Relaxed structures from a DFT study of interstitial K in ScAl7N8 (Cm)

They can include metastable forms and reference structures, such as a clean host or a free molecule. Learned potentials proposed many of the starting structures, and made any amorphous part.

A periodic cell (Al56KN64Sc8, charge -3), relaxed in r2SCAN with forces of up to 0.11 eV/Å left:
129
Lattice="-10.0372 -6.3218 -0.0035 10.0372 -6.3218 0.0035 0.0141 -6.3218 10.9645" pbc="T T T"
Al -0.012 -9.452 0.034
N 1.93 -9.47 0.025
N -8.047 -6.319 0
N 1.947 -6.29 0.026
Al 5.018 -6.335 0.046
N 6.994 -6.333 0.003
Sc -0.259 -6.184 0.011
Sc -5.068 -3.282 0.006
Al 0.262 -3.075 0.102
N 2.162 -3.112 0.111
N -3.038 -3.099 0.377
Al -2.551 -7.996 0.862
Al 2.516 -7.852 0.936
Al -2.509 -11.078 0.951
Al 2.467 -11.07 0.979
N -0.611 -10.951 1.01
N -0.644 -7.962 0.979
Al -7.464 -7.833 1.001
N 4.386 -7.791 1.011
Al 7.551 -7.85 1.026
Al 2.539 -4.764 0.986
N 4.436 -4.833 1.01
N -0.568 -1.628 1.023
N -5.628 -7.761 1.05
N -5.753 -4.883 1.092
N -0.23 -4.466 1.174
Al -2.066 -4.377 1.253
N -3.08 -7.88 2.727
Al 0.021 -7.907 2.727
Al 5.044 -7.882 2.742
Al -4.97 -4.765 2.747
Al 0.039 -14.215 2.785
N -3.09 -11.07 2.771
Al -0.006 -11.029 2.769
N 1.883 -11.046 2.8
N -8.096 -7.899 2.808
Al -4.986 -7.852 2.768
N 1.927 -7.913 2.769
N 6.959 -7.839 2.832
Al 5.031 -4.759 2.764
N -3.037 -4.727 2.827
Al 0.195 -4.689 2.894
N 2.058 -4.724 2.857
Al -2.539 -9.468 3.648
N -0.652 -9.455 3.557
N -5.627 -6.305 3.616
Al -2.395 -6.308 3.596
N 4.418 -6.33 3.597
N -0.623 -3.13 3.599
Al -2.449 -12.615 3.679
N -0.541 -12.621 3.683
Al 2.523 -12.624 3.675
Al -7.408 -9.46 3.703
N -5.507 -9.468 3.694
Al 2.58 -9.485 3.652
N 4.496 -9.485 3.658
Al 7.521 -9.45 3.686
N -0.473 -6.311 3.666
Al 2.547 -6.341 3.682
N -2.884 -6.295 5.366
N -2.931 -12.665 5.469
Sc -4.999 -12.63 5.537
Al 0.014 -12.639 5.525
N 1.944 -12.649 5.497
N -7.992 -9.505 5.496
N -3.033 -9.498 5.53
Sc -0.009 -9.496 5.49
N 2.066 -9.496 5.479
Al 5.052 -9.506 5.492
N 6.994 -9.522 5.472
Sc 10.033 -9.507 5.521
Sc -4.942 -6.362 5.539
Al 0.025 -6.343 5.531
N 1.978 -6.326 5.513
Al -5 -9.496 5.564
Al -2.476 -14.276 6.341
Al 2.505 -14.24 6.423
Al 2.58 -11.079 6.409
Al 7.546 -11.097 6.423
N 4.454 -10.993 6.449
N -5.703 -8.008 6.423
N 4.443 -8.023 6.425
Al 2.582 -7.921 6.404
Al -2.485 -7.82 6.36
N -0.59 -14.15 6.461
N -0.584 -11.152 6.504
Al -7.475 -11.056 6.463
Al -2.472 -11.138 6.468
N -5.606 -10.972 6.531
N -0.594 -7.837 6.497
N -0.608 -4.862 6.485
N -3.35 -7.465 7.911
N -3.126 -14.463 8.053
Al 0.059 -14.273 8.224
N 1.926 -14.233 8.238
Al 4.943 -14.178 8.196
N -3.116 -11.424 8.193
N 2.01 -11.172 8.181
N -8.159 -11.066 8.249
Al 0.13 -11.141 8.241
Al 4.99 -11.053 8.247
N 6.915 -11.008 8.218
Al 4.99 -7.972 8.222
Al 0.146 -7.883 8.22
N 1.987 -7.838 8.164
Al -0.014 -4.785 8.243
Al -4.983 -11.093 8.4
Al -2.435 -13.01 8.874
N -0.581 -12.728 8.966
N 4.296 -9.507 9.008
N -5.693 -9.426 8.993
K -2.245 -9.213 9.004
N -0.675 -6.377 9.007
Al -2.496 -15.856 9.145
Al 2.499 -15.804 9.13
N -5.7 -12.736 9.066
Al -7.517 -12.646 9.118
Al 7.444 -12.582 9.059
Al 2.321 -9.497 9.12
N -0.564 -15.835 9.153
Al 2.537 -12.661 9.189
N 4.423 -12.622 9.198
N 0.143 -9.509 9.207
Al -3.157 -11.283 10.288
N -3.287 -13.214 10.551
Al -5.091 -12.625 10.896
Sc 4.919 -9.43 10.946
N -3.004 -15.929 10.961
Sc 9.98 -12.622 10.957

A periodic cell (Al28KN32Sc4, charge -3), relaxed in r2SCAN with forces of up to 0.31 eV/Å left:
65
Lattice="-5.0116 6.3218 5.4805 5.0116 6.3218 -5.4805 -5.0257 6.3218 -5.484" pbc="T T T"
Al 0.005 10.991 -8.219
N -0.633 12.567 -7.395
N -0.653 9.447 -7.33
Al -2.501 12.609 -7.319
Al -2.594 9.482 -7.071
N -3.015 12.619 -5.553
N -2.886 15.892 -5.583
Al -4.81 15.843 -5.511
Sc -4.921 6.331 -5.415
Al 0.03 6.318 -5.398
N 1.964 6.371 -5.382
N 2.124 9.411 -5.369
Al -4.999 9.529 -5.357
Sc 0.073 9.615 -5.424
N -2.859 6.277 -5.332
N -3.058 9.544 -5.275
Al -2.432 7.908 -4.494
N -0.562 7.874 -4.516
Al 2.609 7.889 -4.477
N -5.614 11.062 -4.47
Al -2.496 11.188 -4.521
N -0.638 11.234 -4.45
Al -2.756 14.213 -4.462
N -5.625 17.243 -4.522
N -5.546 7.988 -4.429
N -4.705 14.41 -4.363
N -3.08 4.582 -2.819
Al 0.099 4.682 -2.75
Al 0.044 7.886 -2.757
N 1.976 4.659 -2.727
N -3.015 7.88 -2.68
N 1.937 7.886 -2.717
Al -4.982 11.087 -2.719
N -3.089 11.143 -2.748
Al 0.061 11.148 -2.743
Al -4.949 7.889 -2.596
Al -4.774 14.239 -2.547
N -2.947 14.224 -2.448
N -0.533 6.261 -2.062
Al -2.384 6.109 -1.99
N -5.662 9.518 -2.027
Al -7.5 9.508 -1.916
N -0.431 9.523 -1.877
Al -2.34 9.624 -1.903
N -0.648 12.557 -1.797
N -5.542 12.667 -1.777
Al -2.4 3.17 -1.707
N -0.534 3.232 -1.711
Al -7.469 12.648 -1.701
Al -2.484 12.612 -1.719
Al -3.021 7.756 -0.448
N -3.239 5.804 -0.309
N -3.077 9.776 -0.24
Al -5.078 6.443 -0.016
Sc -0.196 6.484 -0.029
Sc -5.146 9.299 -0.036
Al -2.453 4.711 0.937
Al -7.371 11.012 0.937
Al -2.504 11.104 0.888
N -5.52 11.119 0.997
N -5.855 7.778 1.188
K -1.975 8.598 1.615
N -3.059 4.818 2.746
Al -5.113 7.868 2.894
N -3.338 7.86 3.379

A periodic cell (Al56KN64Sc8, charge -3), relaxed in r2SCAN:
129
Lattice="-10.0372 -6.3218 -0.0035 10.0372 -6.3218 0.0035 0.0141 -6.3218 10.9645" pbc="T T T"
N -3.006 -9.532 0.023
N 1.967 -9.479 0.034
N -8.02 -6.292 0.017
Sc 9.996 -6.329 0.03
Al -4.984 -6.201 0.006
N 6.985 -6.245 0.03
Sc 4.913 -3.136 0.032
Al 0.032 -9.446 0.052
Al 4.988 -6.31 0.064
Al 2.537 -7.853 0.94
Al 7.503 -7.826 0.897
Al 2.484 -11.061 1.007
Al -2.493 -11.034 0.96
N -0.6 -10.958 0.999
Al -2.482 -7.984 0.957
N -0.597 -7.975 1.007
Al -7.437 -7.829 0.955
N 4.414 -7.792 1.035
N -5.582 -7.744 1.023
Al 2.313 -4.751 0.959
N 4.353 -4.823 1.015
N -0.62 -1.732 0.972
N 0.349 -4.571 1.084
N -5.738 -4.847 1.16
K -1.959 -4.144 1.569
Al 0.029 -7.897 2.744
Al 0.006 -1.657 2.74
N -3.089 -11.089 2.773
Al -0.015 -11.045 2.764
N 1.866 -11.044 2.817
N -8.124 -7.951 2.763
Al -4.98 -7.851 2.764
N -3.07 -7.872 2.795
N 1.935 -7.894 2.787
Al 5.043 -7.913 2.762
N 6.969 -7.948 2.773
Al 5.008 -4.764 2.754
Al 4.953 -11.098 2.874
Al 0.302 -4.731 2.884
N 2.153 -4.732 2.961
N -3.335 -4.801 3.349
N -0.537 -12.677 3.649
N -0.643 -9.468 3.55
N -5.747 -6.381 3.607
N 4.477 -6.348 3.613
N -0.649 -3.218 3.589
Al -2.454 -12.672 3.651
Al 2.45 -12.665 3.667
Al -7.356 -9.453 3.718
N -5.464 -9.462 3.702
Al -2.527 -9.481 3.651
Al 2.553 -9.468 3.676
N 4.434 -9.442 3.726
Al 2.609 -6.353 3.714
N -0.493 -6.292 3.676
Al -2.429 -6.328 3.761
Al 7.453 -9.5 3.855
Sc -4.909 -6.284 5.442
N -2.905 -12.66 5.483
Al 0.033 -12.66 5.507
N 1.961 -12.652 5.518
Sc -9.962 -9.49 5.489
N -7.897 -9.462 5.526
N -2.986 -9.484 5.51
Sc 0.019 -9.482 5.473
N 2.078 -9.479 5.508
Al 5.042 -9.486 5.543
Al 0.07 -6.309 5.526
N 2.027 -6.313 5.544
Sc -4.974 -12.625 5.55
Al -4.941 -9.472 5.563
N 6.992 -9.458 5.645
N -2.848 -6.363 5.588
Al -2.429 -14.216 6.446
N -0.556 -14.163 6.449
Al 2.626 -14.213 6.441
N -0.549 -11.157 6.444
Al -2.426 -11.082 6.404
Al 2.576 -11.064 6.423
Al -2.401 -7.905 6.448
Al 2.588 -7.908 6.439
Al 7.611 -11.084 6.478
Al -7.416 -11.035 6.476
N -5.542 -10.951 6.547
N 4.455 -10.993 6.476
N 4.457 -7.994 6.487
N -5.534 -7.943 6.464
N -0.518 -7.804 6.462
N -0.541 -4.819 6.49
N -3.046 -14.277 8.205
Al 0.11 -14.257 8.202
Al -4.958 -14.244 8.244
N 1.983 -14.224 8.214
N -2.997 -11.06 8.195
Al 0.087 -11.081 8.21
N 1.993 -11.071 8.227
Al 5.08 -11.067 8.239
Al -4.943 -7.916 8.247
N -3.025 -7.885 8.197
N 1.988 -7.862 8.218
Al 0.118 -7.834 8.2
Al -9.992 -11.073 8.256
N -8.102 -11.07 8.258
N 6.989 -11.059 8.265
Al -4.917 -11.051 8.413
N -0.486 -12.702 8.907
Al -2.328 -12.761 9.011
N 4.46 -9.5 9.002
N -5.69 -9.436 8.995
N -0.605 -6.319 9.04
Al 2.512 -15.794 9.132
N -5.601 -12.712 9.119
Al 7.535 -12.644 9.145
Al 2.586 -9.458 9.075
Al -2.259 -9.371 9.08
N -0.362 -9.417 9.069
Al -2.45 -15.814 9.179
N -0.515 -15.806 9.163
Al 2.586 -12.656 9.156
Al -7.458 -12.641 9.152
N 4.524 -12.644 9.153
Al -3.025 -11.095 10.497
N -3.069 -9.149 10.741
N -3.036 -12.95 10.832
N 2.057 -12.688 10.916
Sc -0.211 -12.502 10.94
Sc -5.098 -9.568 10.945
Al 0.234 -9.453 10.925
N 2.179 -9.352 10.9

A periodic cell (Al28KN32Sc4, charge -2, atomic moments summing to 0.4 μB), relaxed in r2SCAN with forces of up to 0.20 eV/Å left:
65
Lattice="-5.0116 6.3218 5.4805 5.0116 6.3218 -5.4805 -5.0257 6.3218 -5.484" pbc="T T T"
Sc -0.009 12.513 -10.74
Al -0.356 11.383 -7.996
N -0.777 9.481 -7.469
Al -2.638 9.483 -7.295
Al -2.722 12.748 -7.231
N -0.9 12.973 -7.096
Sc 0.029 9.62 -5.617
Al 0.084 6.457 -5.544
N 1.937 6.46 -5.537
N 2.113 9.482 -5.516
Al 0.056 12.496 -5.508
Al -4.968 9.439 -5.397
N -3.052 9.462 -5.41
N -3.085 12.67 -5.379
Al -2.435 7.859 -4.568
Al 2.533 7.941 -4.55
N -0.577 7.877 -4.548
N -5.643 7.959 -4.511
N -5.608 10.974 -4.534
Al -2.51 11.084 -4.536
Al -2.259 14.116 -4.543
N -5.803 14.361 -4.454
N -0.652 11.13 -4.422
K -4.048 16.213 -4.028
N -2.139 4.583 -2.847
Al -4.978 7.794 -2.793
N -3.073 7.858 -2.79
Al -0.042 7.966 -2.751
N 1.849 7.975 -2.766
Al -4.968 11.077 -2.797
Al 0.002 11.047 -2.686
N -3.099 11.098 -2.734
Al -5.111 14.222 -2.719
N -3.071 14.232 -2.749
Al -0.184 4.74 -2.646
N 1.774 4.789 -2.571
N -5.486 9.475 -2.117
Al -2.623 6.158 -1.956
Al -2.621 9.456 -1.976
N -0.598 6.44 -1.909
Al -7.374 9.45 -1.908
N -5.564 12.628 -1.865
Al -2.246 3.076 -1.79
N -0.683 9.512 -1.807
Al -7.469 12.579 -1.818
Al -2.471 12.649 -1.827
N -0.595 12.569 -1.81
N -0.368 2.999 -1.721
Sc -5.118 9.31 -0.115
N -7.304 9.439 -0.051
N -2.984 9.386 -0.069
N -3.005 6.25 -0.005
Sc -0.127 6.409 0.02
Al -1.118 9.55 0.019
N -7.846 12.542 0.013
Al -6.959 11.11 0.822
Al -2.451 4.694 0.921
N -5.093 11.171 0.859
Al -2.667 7.787 0.999
Al -2.998 11.169 1.005
N -5.405 7.654 1.09
N -1.117 11.047 1.071
N -3.072 4.707 2.749
N -3.071 7.817 2.828
Al -4.929 7.765 2.861

A periodic cell (Al56KN64Sc8, charge -2, atomic moments summing to 0.4 μB), relaxed in r2SCAN with forces of up to 0.11 eV/Å left:
129
Lattice="-10.0372 -6.3218 -0.0035 10.0372 -6.3218 0.0035 0.0141 -6.3218 10.9645" pbc="T T T"
Al -0.026 -9.464 0.032
N 1.965 -9.489 0.022
N -7.855 -6.356 0.006
Sc -0.042 -6.271 0.037
Al 5.004 -6.325 0.003
Al -0.988 -3.092 0.006
Sc 0.061 -12.684 0.183
Al -7.031 -7.823 0.833
Al -2.503 -11.026 0.927
Al -2.61 -7.923 0.948
Al 2.512 -7.897 0.946
N -5.197 -7.769 0.871
Al 2.681 -4.798 0.932
Al 2.557 -11.086 0.969
N -0.627 -10.947 0.978
N -0.647 -7.96 0.978
N 4.418 -7.828 0.983
Al 7.32 -7.757 1.02
N 4.507 -4.914 1.044
N -5.574 -4.82 0.975
Al -2.587 -4.802 1.018
N -0.72 -4.619 1.031
N -0.932 -1.575 1.031
K 0.993 -2.773 1.588
N -3.108 -11.054 2.726
Al 0.011 -11.064 2.742
N -7.149 -8.06 2.657
Al -0.021 -7.915 2.736
Al 4.99 -11.065 2.785
N 1.944 -11.035 2.761
Al -5.167 -7.894 2.78
N -3.128 -7.88 2.79
N 1.903 -7.911 2.753
Al 4.945 -7.88 2.783
N 6.826 -7.839 2.829
Al -0.093 -4.754 2.821
Al 5.076 -4.797 2.772
N -3.149 -4.745 2.785
N 1.902 -4.743 2.764
Al -0.187 -13.86 3.025
N -0.644 -9.452 3.533
N -0.76 -3.141 3.506
Al 2.394 -12.799 3.562
Al -2.543 -9.467 3.63
Al 2.455 -6.325 3.647
N 4.328 -6.325 3.553
N -5.627 -6.241 3.604
Al -2.623 -12.552 3.736
Al -7.259 -9.548 3.727
Al 2.528 -9.493 3.674
N 4.441 -9.461 3.68
Al 7.444 -9.461 3.659
Al -2.512 -6.34 3.678
N -0.573 -6.334 3.692
N -5.374 -9.621 3.782
N -0.833 -12.332 3.867
Sc 0.051 -15.66 5.363
Al 0.061 -12.666 5.51
N 2.019 -12.629 5.528
Sc 5 -12.627 5.488
N -7.912 -9.489 5.489
N -2.965 -9.475 5.541
Sc -0.076 -9.493 5.481
N 2.012 -9.476 5.493
Al 5.019 -9.467 5.52
N 6.956 -9.462 5.515
N -2.944 -6.29 5.505
Al 0.018 -6.288 5.539
N 1.975 -6.315 5.513
Sc 4.906 -6.302 5.503
N -3.088 -12.635 5.554
Al -4.919 -9.506 5.573
Al -2.494 -14.195 6.431
Al 2.575 -14.227 6.414
Al -2.447 -11.101 6.425
Al -7.507 -11.033 6.449
Al 2.541 -11.041 6.424
Al 7.618 -11.038 6.415
Al 2.509 -7.923 6.439
Al -2.45 -7.847 6.428
N -0.633 -14.106 6.506
N -0.573 -11.161 6.528
N -5.628 -10.955 6.514
N 4.42 -10.952 6.465
N -5.581 -8.006 6.474
N 4.388 -7.988 6.471
N -0.569 -7.784 6.51
N -0.537 -4.761 6.457
Al -4.945 -14.217 8.195
N -3.054 -14.21 8.243
Al 0.025 -14.199 8.231
N 1.941 -14.207 8.235
Al 5.019 -14.204 8.226
Al -10.012 -11.07 8.243
N -3.107 -11.058 8.218
N 7.006 -11.051 8.222
Al -5.009 -11.042 8.229
Al 5.103 -11.043 8.185
N -3.113 -7.867 8.225
N -8.098 -11.076 8.257
Al 0.042 -11.048 8.264
N 1.94 -11.039 8.254
Al 0.036 -7.858 8.281
N 1.944 -7.894 8.261
N 4.513 -9.473 8.91
N -5.641 -9.462 9.037
Al -2.556 -9.466 8.995
Al -2.437 -15.792 9.138
N -0.517 -15.786 9.144
Al 2.492 -15.798 9.132
Al -7.444 -12.643 9.139
N -5.523 -12.628 9.111
Al -2.466 -12.628 9.103
N -0.591 -12.623 9.053
Al 2.555 -12.622 9.127
N 4.469 -12.614 9.128
Al 7.567 -12.62 9.146
N -0.639 -9.457 9.136
Al 2.638 -9.477 9.097
N -0.588 -6.306 9.111
N -2.945 -15.816 10.931
Al -4.876 -12.582 10.913
N -2.971 -12.599 10.93
N 6.909 -12.59 10.94
Sc 4.965 -9.552 10.901
N -2.91 -9.481 10.934
N 2.64 -9.488 10.93
Sc 5.015 -15.802 10.961
N 2.072 -12.641 10.963

A periodic cell (Al56KN64Sc8, charge -2, atomic moments summing to 0.4 μB), relaxed in r2SCAN:
129
Lattice="-10.0372 -6.3218 -0.0035 10.0372 -6.3218 0.0035 0.0141 -6.3218 10.9645" pbc="T T T"
N -2.813 -9.449 0.018
Al 0.065 -9.44 0.019
Al -5.039 -6.323 -0.002
N -3.03 -6.313 0.002
N 7.842 -6.259 0.013
Al 4.357 -6.244 0.025
Al 0.024 -3.167 0.004
Sc 0.004 -12.631 0.055
N -7.846 -6.31 0.099
Al 2.62 -11.05 0.937
Al -7.414 -7.897 0.932
Al -2.443 -7.87 0.932
Al 7.725 -7.891 0.89
N -5.52 -4.755 0.945
Al -2.454 -4.733 0.916
Al -2.247 -10.994 0.973
N -5.523 -7.869 0.953
N -0.533 -7.926 0.988
Al 2.476 -7.935 0.986
N -0.55 -4.682 0.988
Al 2.401 -4.653 1.014
N -0.452 -1.75 1.04
N -0.391 -10.855 1.058
N 4.3 -7.8 1.062
N 4.186 -4.749 1.154
N -3.064 -11.084 2.696
Al -4.961 -7.899 2.713
N -3.042 -7.883 2.747
N 6.979 -7.878 2.691
Al 5.066 -7.849 2.728
N -3.042 -4.752 2.746
Al -4.955 -4.743 2.71
Al -4.993 -11.076 2.751
Al 0.14 -11.015 2.777
N 2.031 -11.031 2.778
Al -9.93 -7.944 2.761
N -8.031 -7.926 2.766
Al 0.02 -7.898 2.77
N 1.912 -7.901 2.79
Al -0.017 -4.728 2.78
N 1.86 -4.724 2.818
N -5.589 -6.316 3.523
Al -2.402 -12.645 3.596
N -0.478 -12.637 3.631
Al 2.566 -12.645 3.627
Al -2.485 -9.508 3.574
N -0.605 -9.472 3.552
Al 2.629 -9.465 3.647
N 4.542 -9.457 3.639
Al 7.534 -9.461 3.61
N 4.399 -6.315 3.569
N -0.63 -3.153 3.572
Al -7.434 -9.487 3.657
N -5.521 -9.483 3.663
Al -2.446 -6.32 3.674
N -0.538 -6.319 3.712
Al 2.509 -6.308 3.655
N -2.906 -12.671 5.425
N -3.01 -9.574 5.368
N 2.086 -9.475 5.441
Al 0.034 -12.658 5.485
Sc 5.002 -12.659 5.492
Sc -4.968 -12.641 5.471
N 1.986 -12.645 5.474
N -7.992 -9.498 5.45
Al -4.948 -9.493 5.484
Sc 0.019 -9.489 5.474
Al 5.086 -9.472 5.47
N 7.026 -9.491 5.472
N -2.95 -6.349 5.504
N 2.008 -6.321 5.516
Sc -0.021 -3.212 5.503
Al 0.045 -6.336 5.559
Al -2.499 -8.036 6.31
Al 2.537 -14.257 6.391
Al -2.472 -14.219 6.414
N -0.586 -14.148 6.444
N -0.584 -11.171 6.44
Al -2.469 -11.108 6.402
Al 7.517 -11.056 6.448
Al -7.402 -11.024 6.392
N -5.535 -10.969 6.445
Al 2.545 -11.041 6.386
N 4.415 -10.934 6.393
N -5.647 -8.029 6.392
N 4.517 -7.998 6.443
Al 2.646 -7.938 6.381
N -0.572 -7.84 6.505
N -0.617 -4.87 6.563
N -3.235 -8.347 7.946
N 2.14 -8.021 8.146
N -3.071 -14.25 8.227
Al 0.009 -14.231 8.205
N 1.887 -14.235 8.19
N -3.067 -11.159 8.214
Al -5.001 -11.058 8.247
Al 0.002 -11.085 8.2
N 1.891 -11.059 8.185
Al -9.774 -11.029 8.229
Al 4.934 -10.986 8.172
N -7.925 -10.95 8.158
Al -4.995 -7.973 8.169
Al 0.305 -7.991 8.197
Al -5.022 -14.229 8.255
N 6.811 -10.952 8.262
K -1.835 -6.552 8.409
N 4.308 -12.654 8.866
N -0.608 -12.662 9.015
Al 2.483 -12.651 8.982
N 0.368 -6.351 9.041
Al -2.426 -15.797 9.135
N -0.497 -15.828 9.13
Al 2.568 -15.76 9.12
Al -2.508 -12.684 9.125
Al -7.664 -12.644 9.147
N -5.584 -12.643 9.129
Al -2.455 -9.555 9.064
N -5.631 -9.482 9.055
N -0.506 -9.482 9.11
Al 2.553 -9.524 9.132
N 4.388 -9.473 9.06
Al 6.42 -12.114 9.977
Sc 5.118 -15.644 10.943
Sc 0.073 -12.627 10.93
N 2.198 -12.622 10.916
N -2.835 -9.478 10.934
N 1.956 -9.466 10.949
N 2.002 -15.781 10.957
Sc 5.126 -9.678 10.961

A periodic cell (Al28KN32Sc4, charge -2, atomic moments summing to 0.5 μB), relaxed in r2SCAN with forces of up to 0.41 eV/Å left:
65
Lattice="-5.0116 6.3218 5.4805 5.0116 6.3218 -5.4805 -5.0257 6.3218 -5.484" pbc="T T T"
Sc -0.045 12.668 -10.9
Al 0.126 11.053 -8.312
N -0.395 9.471 -7.59
Al -2.218 9.47 -7.466
N -0.511 12.596 -7.419
Al -2.413 12.6 -7.313
K -4.277 8.606 -6.216
Al 0.007 12.606 -5.61
Al 0.159 6.337 -5.454
N 2.071 6.293 -5.455
N -2.915 6.378 -5.475
N -2.211 9.427 -5.544
Sc -0.062 9.456 -5.538
N -2.865 12.57 -5.508
Al -4.927 15.738 -5.467
N 2.181 9.53 -5.447
Sc -4.993 12.294 -5.447
N -2.981 15.79 -5.423
Al -2.499 10.984 -4.565
Al -2.456 14.148 -4.574
N -5.504 14.219 -4.588
N -5.565 17.255 -4.564
Al -2.188 7.846 -4.509
Al 2.432 7.876 -4.463
N -0.309 11.174 -4.453
N -0.317 7.773 -4.407
N -5.762 8.028 -4.378
N -6.25 11.471 -3.94
Al 0.039 4.729 -2.783
N -3.03 4.774 -2.782
N -3.022 7.912 -2.779
Al -4.901 14.176 -2.826
N -3.041 14.177 -2.762
N 2.001 4.704 -2.744
Al -4.947 7.946 -2.728
N -2.954 11.047 -2.669
Al -4.927 11.099 -2.71
Al 0.097 7.856 -2.623
N 1.972 7.877 -2.624
Al -0.056 11.044 -2.613
N -0.646 3.068 -2.527
Al -2.376 3.166 -1.951
Al -2.45 6.308 -1.856
N -0.583 6.288 -1.935
N -5.573 9.502 -1.887
Al -7.344 12.576 -1.887
N -0.592 12.692 -1.912
Al -2.434 9.447 -1.799
N -0.551 9.423 -1.781
Al -7.483 9.48 -1.785
Al -2.455 12.662 -1.833
N -5.427 12.718 -1.734
N -3.124 6.388 -0.099
N -2.935 9.446 0.014
Sc -5.021 9.476 0.097
Al -0.876 3.596 0.597
N -5.625 7.685 0.788
Al -2.353 7.836 0.867
Al -2.42 11.002 0.918
Al -7.409 11.107 0.913
N -5.546 11.248 0.911
Al -2.978 4.905 1.102
Al -4.978 7.765 2.473
N -2.98 7.839 2.667
N -3.246 4.703 3.009

A periodic cell (Al56KN64Sc8, charge -2, atomic moments summing to 0.4 μB), relaxed in r2SCAN with forces of up to 0.16 eV/Å left:
129
Lattice="-10.0372 -6.3218 -0.0035 10.0372 -6.3218 0.0035 0.0141 -6.3218 10.9645" pbc="T T T"
N -3.004 -9.474 0.01
Al 0.025 -9.47 0.022
N 1.973 -9.475 0.038
N -3.035 -6.285 0.002
N 7.053 -6.341 0.013
Al 0.063 -3.157 0.039
N 2.019 -3.149 0.036
Sc -5.098 -9.47 0.116
N 4.402 -4.984 0.804
Al 2.573 -11.065 0.942
Al -2.444 -11.049 0.897
Al -2.486 -7.895 0.92
Al 2.58 -7.876 0.935
Al 7.592 -7.924 0.948
N -5.589 -7.667 0.907
Al 2.552 -4.774 0.946
Al -2.451 -4.715 0.943
N -0.569 -10.97 0.957
N -0.596 -7.973 0.96
Al -7.451 -7.852 0.957
N 4.465 -7.835 1.001
N -5.586 -4.785 0.978
N -0.571 -4.644 0.984
N -0.573 -1.68 0.99
Al 5.017 -4.863 2.477
N -3.048 -11.074 2.682
Al 0.1 -11.061 2.701
N 1.984 -11.06 2.74
Al -10.015 -7.906 2.743
N -8.138 -7.868 2.743
Al -5.004 -7.87 2.699
N -3.05 -7.893 2.742
Al 0.105 -7.875 2.697
N 1.995 -7.885 2.742
N -3.068 -4.747 2.745
Al 0.025 -4.723 2.747
Al 5.044 -7.898 2.77
N 6.957 -7.888 2.757
Al -4.987 -4.749 2.754
N 1.905 -4.737 2.765
N -5.712 -9.549 2.859
N -0.422 -9.465 3.422
Al -2.252 -9.44 3.52
N -5.629 -6.296 3.523
N -0.634 -3.153 3.54
Al -2.457 -12.634 3.635
N -0.56 -12.622 3.634
Al 7.521 -9.483 3.647
Al -7.395 -9.431 3.552
Al 2.521 -6.297 3.641
N 4.424 -6.3 3.558
Al 2.539 -12.646 3.651
Al 2.561 -9.48 3.673
N 4.494 -9.475 3.672
Al -2.437 -6.323 3.659
N -0.512 -6.323 3.651
K -4.331 -10.381 4.7
N 1.869 -12.568 5.438
N -2.302 -9.53 5.413
N -2.98 -12.61 5.494
Al -0.007 -12.615 5.466
Sc -10.006 -9.474 5.456
Sc -0.117 -9.471 5.483
N 2.06 -9.488 5.485
Al 5.042 -9.529 5.518
N 7.003 -9.47 5.496
N -7.896 -9.412 5.548
Sc -5.016 -6.57 5.49
N -2.894 -6.315 5.468
Al 0.016 -6.319 5.511
N 1.99 -6.324 5.498
Sc 4.908 -6.324 5.571
Al -5.867 -9.038 6.002
Al -2.486 -14.203 6.41
Al 2.585 -11.059 6.411
Al 7.561 -11.083 6.411
Al 2.522 -7.951 6.435
Al -2.481 -7.938 6.382
N -0.579 -14.132 6.46
N -0.462 -11.209 6.536
Al -7.614 -11.083 6.49
Al -2.296 -11.083 6.464
N 4.471 -11.017 6.451
N 4.423 -8.027 6.489
N -0.515 -7.753 6.517
N -0.565 -4.801 6.465
Al 2.164 -14.018 6.581
N -5.781 -10.931 6.558
N 3.881 -13.836 6.971
N -3.079 -14.219 8.231
Al 5.05 -11.062 8.226
N 6.969 -11.054 8.23
Al -4.994 -10.982 8.221
N -3.079 -11.01 8.211
Al 0.069 -7.87 8.243
Al -4.993 -14.242 8.251
Al -0.124 -14.209 8.293
Al 5.081 -14.195 8.267
N -8.164 -11.066 8.293
Al 0.109 -11.096 8.268
N 2.007 -11.091 8.264
Al 10.018 -11.064 8.253
N -3.036 -7.913 8.258
N 1.979 -7.887 8.269
N 1.713 -14.21 8.404
N -0.687 -12.606 9.041
N -5.673 -9.45 9.039
N -0.613 -6.317 9.039
Al 2.466 -15.778 9.146
Al 2.65 -12.685 9.125
Al -7.444 -12.625 9.148
N -5.522 -12.599 9.112
Al -2.543 -12.605 9.117
Al 7.551 -12.646 9.114
Al -2.394 -9.466 9.134
Al 2.562 -9.489 9.144
N 4.442 -9.479 9.074
Al -2.507 -15.813 9.152
N -0.609 -15.82 9.17
N 4.571 -12.628 9.207
N -0.472 -9.484 9.155
Al 5.131 -12.718 10.947
Al -4.959 -12.569 10.948
Sc 0.02 -12.637 10.939
Sc -4.983 -9.472 10.947
N 2.071 -12.655 10.958
N -7.959 -12.622 10.959
N -2.912 -9.48 10.955
Sc 0.015 -6.327 10.957
